First-principles data

[r2SCAN meta-GGA] Ti4AuC2Sb (P-6m2): imaginary part of the interband dielectric function at 0.5 eV = 111, imaginary part of the interband dielectric function at 0.75 eV = 55, imaginary part of the interband dielectric function at 1 eV = 47, imaginary part of the interband dielectric function at 1.25 eV = 32, imaginary part of the interband dielectric function at 1.5 eV = 23, imaginary part of the interband dielectric function at 2 eV = 17
[r2SCAN meta-GGA] Mg2PtCu (No. 47): imaginary part of the interband dielectric function at 3 eV = 7.1, imaginary part of the interband dielectric function at 5 eV = 4.0
[r2SCAN meta-GGA] Fe6RhSi (No. 123): imaginary part of the interband dielectric function at 0.5 eV = 56, imaginary part of the interband dielectric function at 0.75 eV = 47, imaginary part of the interband dielectric function at 1 eV = 40, imaginary part of the interband dielectric function at 1.25 eV = 36, imaginary part of the interband dielectric function at 1.5 eV = 32, imaginary part of the interband dielectric function at 2 eV = 22
[r2SCAN meta-GGA] AuSnAs2 (No. 12): imaginary part of the interband dielectric function at 3 eV = 18, imaginary part of the interband dielectric function at 5 eV = 6.9
[r2SCAN meta-GGA] Tb6Ni2Sn (No. 71): imaginary part of the interband dielectric function at 0.5 eV = 72, imaginary part of the interband dielectric function at 0.75 eV = 51, imaginary part of the interband dielectric function at 1 eV = 35, imaginary part of the interband dielectric function at 1.25 eV = 26, imaginary part of the interband dielectric function at 1.5 eV = 24, imaginary part of the interband dielectric function at 2 eV = 17
[r2SCAN meta-GGA] MgNi2Ge (Cmcm): imaginary part of the interband dielectric function at 3 eV = 11, imaginary part of the interband dielectric function at 5 eV = 7.7
[r2SCAN meta-GGA] YPd2Au (No. 123): imaginary part of the interband dielectric function at 0.5 eV = 9.3, imaginary part of the interband dielectric function at 0.75 eV = 20, imaginary part of the interband dielectric function at 1 eV = 29, imaginary part of the interband dielectric function at 1.25 eV = 34, imaginary part of the interband dielectric function at 1.5 eV = 35, imaginary part of the interband dielectric function at 2 eV = 22
[r2SCAN meta-GGA] Zr4MoIn3 (No. 123): imaginary part of the interband dielectric function at 3 eV = 20, imaginary part of the interband dielectric function at 5 eV = 9.7
[r2SCAN meta-GGA] Zr3Be2B4 (No. 12): imaginary part of the interband dielectric function at 0.5 eV = 41, imaginary part of the interband dielectric function at 0.75 eV = 30, imaginary part of the interband dielectric function at 1 eV = 19, imaginary part of the interband dielectric function at 1.25 eV = 15, imaginary part of the interband dielectric function at 1.5 eV = 13, imaginary part of the interband dielectric function at 2 eV = 9.4
[r²SCAN+rVV10] BaAgInBi2 (No. 119): imaginary part of the interband dielectric function at 0.5 eV = 11, imaginary part of the interband dielectric function at 0.75 eV = 14, imaginary part of the interband dielectric function at 1 eV = 18, imaginary part of the interband dielectric function at 1.25 eV = 25, imaginary part of the interband dielectric function at 1.5 eV = 18, imaginary part of the interband dielectric function at 2 eV = 16
[r2SCAN meta-GGA] CaLaPdSi3 (No. 69): imaginary part of the interband dielectric function at 3 eV = 14, imaginary part of the interband dielectric function at 5 eV = 8.1
[r2SCAN meta-GGA] YCu4Si2 (No. 65): imaginary part of the interband dielectric function at 3 eV = 12, imaginary part of the interband dielectric function at 5 eV = 8.8
[r²SCAN+rVV10] Sc4NIBr4 (No. 12): imaginary part of the interband dielectric function at 0.5 eV = 0.32, imaginary part of the interband dielectric function at 0.75 eV = 4.9, imaginary part of the interband dielectric function at 1 eV = 6.4, imaginary part of the interband dielectric function at 1.25 eV = 8.5, imaginary part of the interband dielectric function at 1.5 eV = 4.7, imaginary part of the interband dielectric function at 2 eV = 7.8
[r2SCAN meta-GGA] Ca2AlGe (No. 38): imaginary part of the interband dielectric function at 0.5 eV = 2.4, imaginary part of the interband dielectric function at 0.75 eV = 3.6, imaginary part of the interband dielectric function at 1 eV = 9.7, imaginary part of the interband dielectric function at 1.25 eV = 9.9, imaginary part of the interband dielectric function at 1.5 eV = 16, imaginary part of the interband dielectric function at 2 eV = 16
[r2SCAN meta-GGA] Nb6RuIr5 (No. 12): imaginary part of the interband dielectric function at 0.5 eV = 54, imaginary part of the interband dielectric function at 0.75 eV = 28, imaginary part of the interband dielectric function at 1 eV = 15, imaginary part of the interband dielectric function at 1.25 eV = 8.2, imaginary part of the interband dielectric function at 1.5 eV = 7.9, imaginary part of the interband dielectric function at 2 eV = 28
[r2SCAN meta-GGA] Ti3Rh2Pd3 (P-62m): imaginary part of the interband dielectric function at 0.5 eV = 68, imaginary part of the interband dielectric function at 0.75 eV = 75, imaginary part of the interband dielectric function at 1 eV = 48, imaginary part of the interband dielectric function at 1.25 eV = 30, imaginary part of the interband dielectric function at 1.5 eV = 26, imaginary part of the interband dielectric function at 2 eV = 21
[r2SCAN meta-GGA] Ba3Mg4Ag4 (No. 71): imaginary part of the interband dielectric function at 3 eV = 4.5, imaginary part of the interband dielectric function at 5 eV = 2.7
[r2SCAN meta-GGA] MnCuSb2 (Amm2): imaginary part of the interband dielectric function at 0.5 eV = 62, imaginary part of the interband dielectric function at 0.75 eV = 49, imaginary part of the interband dielectric function at 1 eV = 34, imaginary part of the interband dielectric function at 1.25 eV = 26, imaginary part of the interband dielectric function at 1.5 eV = 25, imaginary part of the interband dielectric function at 2 eV = 20
[r2SCAN meta-GGA] V4Ru5Si (No. 123): imaginary part of the interband dielectric function at 0.5 eV = 86, imaginary part of the interband dielectric function at 0.75 eV = 46, imaginary part of the interband dielectric function at 1 eV = 33, imaginary part of the interband dielectric function at 1.25 eV = 28, imaginary part of the interband dielectric function at 1.5 eV = 29, imaginary part of the interband dielectric function at 2 eV = 32
[r2SCAN meta-GGA] Y5PdSe4 (No. 12): imaginary part of the interband dielectric function at 3 eV = 3.5, imaginary part of the interband dielectric function at 5 eV = 6.6
[r2SCAN meta-GGA] Mg2Ag5Zn2 (No. 187): imaginary part of the interband dielectric function at 0.5 eV = 43, imaginary part of the interband dielectric function at 0.75 eV = 31, imaginary part of the interband dielectric function at 1 eV = 9.5, imaginary part of the interband dielectric function at 1.25 eV = 9.1, imaginary part of the interband dielectric function at 1.5 eV = 19, imaginary part of the interband dielectric function at 2 eV = 12
[r2SCAN meta-GGA] TaMoAu (No. 11): imaginary part of the interband dielectric function at 3 eV = 30, imaginary part of the interband dielectric function at 5 eV = 13
[r2SCAN meta-GGA] TiNbGe2As2 (No. 99): imaginary part of the interband dielectric function at 0.5 eV = 30, imaginary part of the interband dielectric function at 0.75 eV = 21, imaginary part of the interband dielectric function at 1 eV = 17, imaginary part of the interband dielectric function at 1.25 eV = 16, imaginary part of the interband dielectric function at 1.5 eV = 12, imaginary part of the interband dielectric function at 2 eV = 20
[r2SCAN meta-GGA] Y2Ni4CuAs3 (No. 115): imaginary part of the interband dielectric function at 3 eV = 10, imaginary part of the interband dielectric function at 5 eV = 8.2
[r2SCAN meta-GGA] PdCu5Si2 (No. 71): imaginary part of the interband dielectric function at 3 eV = 14, imaginary part of the interband dielectric function at 5 eV = 7.6
[r2SCAN meta-GGA] PuCoBC (P4/nmm): imaginary part of the interband dielectric function at 0.5 eV = 49, imaginary part of the interband dielectric function at 0.75 eV = 37, imaginary part of the interband dielectric function at 1 eV = 33, imaginary part of the interband dielectric function at 1.25 eV = 30, imaginary part of the interband dielectric function at 1.5 eV = 27, imaginary part of the interband dielectric function at 2 eV = 21
[r2SCAN meta-GGA] VRhIrPt (Pmmm): imaginary part of the interband dielectric function at 0.5 eV = 63, imaginary part of the interband dielectric function at 0.75 eV = 45, imaginary part of the interband dielectric function at 1 eV = 50, imaginary part of the interband dielectric function at 1.25 eV = 46, imaginary part of the interband dielectric function at 1.5 eV = 45, imaginary part of the interband dielectric function at 2 eV = 51
[r2SCAN meta-GGA] HfNb6Sn6 (No. 191): imaginary part of the interband dielectric function at 0.5 eV = 47, imaginary part of the interband dielectric function at 0.75 eV = 50, imaginary part of the interband dielectric function at 1 eV = 38, imaginary part of the interband dielectric function at 1.25 eV = 31, imaginary part of the interband dielectric function at 1.5 eV = 30, imaginary part of the interband dielectric function at 2 eV = 21
[r2SCAN meta-GGA] LaRhAl4Si2 (No. 123): imaginary part of the interband dielectric function at 0.5 eV = 37, imaginary part of the interband dielectric function at 0.75 eV = 27, imaginary part of the interband dielectric function at 1 eV = 29, imaginary part of the interband dielectric function at 1.25 eV = 28, imaginary part of the interband dielectric function at 1.5 eV = 28, imaginary part of the interband dielectric function at 2 eV = 25
[r²SCAN+rVV10] Ca3Y3MgTe8 (No. 166): imaginary part of the interband dielectric function at 3 eV = 6.7, imaginary part of the interband dielectric function at 5 eV = 10
[r2SCAN meta-GGA] ScZrNiRu (No. 216): imaginary part of the interband dielectric function at 0.5 eV = 74, imaginary part of the interband dielectric function at 0.75 eV = 47, imaginary part of the interband dielectric function at 1 eV = 38, imaginary part of the interband dielectric function at 1.25 eV = 24, imaginary part of the interband dielectric function at 1.5 eV = 17, imaginary part of the interband dielectric function at 2 eV = 15
[r2SCAN meta-GGA] NdNi2Sb2 (I4/mmm): imaginary part of the interband dielectric function at 3 eV = 11, imaginary part of the interband dielectric function at 5 eV = 10